Simulation summary

Within RPBE, diffusion of the interstitial N in bulk NiSi2 (remark: the same calculation in r2SCAN missed its lab check) is found to have an energy barrier for migration of 0.33 eV. V_O in amorphous In-Ga-Zn-O (In:Ga:Zn = 3:2:1 at. ratio) was studied in HISS (remark: a learned potential made the glass; not checked against measurements; some of its traps are shallow in r2SCAN, and may ionise in a larger cell; at some sites another trap is over 1 eV lower), where its spread (1σ) of the +2/0 defect transition level over sites, once any downhill hop has occurred in each charge state equals 0.29 eV. Within ωB97M-V/SMD//B3LYP-D4, the aqueous cleavage of the Mo-N bond of MoO2(OH)-NHMoO2OH (a cluster model of the oxidised surface of a nitride of Mo) by water (3 further explicit waters, in pure water, hydrolysis) (remark: this method missed its lab check; the metal has fewer neighbors than in many solids, so may react far more easily than its film; the metal may hold too few waters; ωB97M-V's barriers on metals are below measured ones; forms with a further bridge, which can be much lower, were left out) is found to have a gas-phase electronic contribution to ΔG‡ at 25 °C of -17.3 kJ mol⁻¹, a continuum solvation term of the activation Gibbs energy ΔG‡ at 25 °C of 53.7 kJ mol⁻¹, a ZPE part of the Gibbs barrier (25 °C) of -12.8 kJ mol⁻¹, a ΔH<sub>therm</sub> contribution to ΔG‡(25 °C) of -1.5 kJ mol⁻¹ and an activation entropy term −TΔS‡ at 25 °C of 1.5 kJ mol⁻¹. Within LAK on r²SCAN geometries, an O atom (bonded to 2 In and 2 Zn; 3.99 Å from the defect) at an O vacancy with one H 3.3 Å away (charge -1; as H on metal; the missing O was bonded to 3 In and 1 Zn; the metals nearest to the vacant site are In at 1.8 Å, In at 1.9 Å, In at 2.0 Å, In at 3.4 Å and In at 3.5 Å) in amorphous In-Zn oxide (In:Zn = 2:1) (remark: such values missed their lab check; a learned potential made the glass; metals trap two of the electrons, and in HSE06 such forms are almost never as stable as charge +1) is found to have a C_Q (e²qQ/h) of ¹⁷O of 2.07 MHz. Within HISS, a substitutional Ti impurity at the Hf site (Ti<sub>Hf</sub>) in HZO (HfZrO<sub>4</sub>) (Pc, No. 7) (N↑ − N↓ equivalent to 0 μB at q = 0 and 1 μB at q = -1) (remark: this method missed its lab check) is found to have an acceptor ionization energy (-/0) of 3.89 eV and an acceptor level (-/0) below E<sub>c</sub> of 2.61 eV. Si/C co-substituted zinc-blende AlN with cation-site Si and anion-site C fractions of 2.08% and 2.08% respectively (unstressed, disorder represented by a single Al<sub>47</sub>SiCN<sub>47</sub> quasirandom cell) was studied in r²SCAN (remark: not checked against measurements), where its energy above the wurtzite phase equals 47.8 meV per formula unit. Within HSE06 on r²SCAN geometries, an O atom (bonded to 2 Ga and 1 Zn; 3.12 Å from the defect) at an O vacancy (charge +2; the missing O was bonded to 1 In and 2 Zn; nearest metals Zn at 2.0 Å, Zn at 2.4 Å, In at 2.7 Å, Ga at 3.1 Å and Ga at 3.5 Å) in amorphous mixed oxide of indium, gallium and zinc in the atomic proportions 1:1:2 (remark: such values missed their lab check; a learned potential made the glass) is found to have a C_Q (e²qQ/h) of ¹⁷O of 5.65 MHz. A substitutional Al impurity at the Si site complexed with a substitutional vanadium impurity at the Si site in 4H-silicon carbide (P6<sub>3</sub>mc, No. 186) (4H polytype, charge -1, spin 1/2, on the hexagonal site of Si and the quasi-cubic site of Si, about Cs symmetry, nucleus: V with 4 C at 1.92 to 1.98 Å, part of the defect and with the most spin) was studied in DD-PBE0 on HSE06 geometries (remark: transition-metal guests' couplings missed their lab check; the orbital term is left out, and may be large), where its A<sub>iso</sub>(⁵¹V) equals -62.1 MHz and its A<sub>dip</sub>(⁵¹V) (A<sub>∥</sub> = A<sub>iso</sub> + 2A_dip) equals -90.5 MHz.